| Compound | Symmetry | System | Functional | Remark | Result |
|---|---|---|---|---|---|
| 3-atom In nucleus on a Ru(0001) substrate | - | lowest form found, unreacted with the surface | RPBE | the same calculation in r2SCAN+rVV10 missed its lab check | binding energy per atom against isolated adatoms (positive if bound) 0.04 eV; energy to detach one atom as an isolated adatom 0.11 eV; binding energy per atom against free atoms (positive if bound) 2.74 eV |
| two-atom system of uncharged Cu and Se in free space | - | lowest electronic state found, relative to the separate atoms | scalar-relativistic r2SCAN | not checked against measurements | interaction energy (0.6 Å apart) 863.9 eV; interaction energy (0.7 Å apart) 502.6 eV; interaction energy (0.8 Å apart) 290.3 eV; interaction energy (0.9 Å apart) 166.1 eV; interaction energy (1 Å apart) 97.75 eV; interaction energy (1.1 Å apart) 59.08 eV |
| polar orthorhombic (Pca21) ZrO2 with Zn on 3.12% of the cation sites and compensating vacancies on 1.56% of the O sites | - | (111) film at -2% biaxial strain, one quasi-random Zr31ZnO63 cell, single domain, axis 1 the long one and 3 along the polarization as counted from fluorite | LDA | not checked against measurements | piezoelectric constant e33 -2.52 C/m²; piezoelectric constant e31 -1.07 C/m²; piezoelectric constant e32 -2.11 C/m²; piezoelectric constant e15 -0.14 C/m²; piezoelectric constant e24 0.73 C/m² |
| YRh$_3$Si$_2$ | #74 | r2SCAN structure, axes c < a < b | PBEsol + Boltzmann transport with a constant mean free path | the same calculation in r2SCAN missed its lab check; so anisotropic that a polycrystal's value can lie far from the mean | apparent carrier density from the size of the mean Hall coefficient at 295 K 0.399 ×10²² cm⁻³; Hall mobility at 295 K per nm of mean free path 4.31 cm²/(V s) |